Simulation summary

uncovered (111) face of rhodium, surface Rh atom (bonded to 9 Rh, and to 2 C of the adsorbate; 0.2 Å above the adsorbate-free surface's top heavy atom; one of 2 alike) beside intact adsorbed thiophene, surface concentration Γ = 1.01 nm⁻² / r2SCAN on r2SCAN+rVV10 geometries (remark: at best metastable, as a reacted form is lower) / Bader atomic charge q(Rh) in the electronic ground state 0.07 e / Q_Bader of Rh (final state, incl. core-hole charge) -0.05 e